First-principles data

monoclinic arsenic selenide ((010)-plane biaxial strain: +2.25%) was studied in r²SCAN+D3(BJ), where its maximum first-shell Se–neighbour separation r_max equals 2.456 Å and its (010) out-of-plane strain equals -1.014 %.